DFT results

Interstitial H in ferroelectric LiTaO3 in R3c was studied in r2SCAN, where its d_min(H–Ta), q = -1 equals 1.70 Å.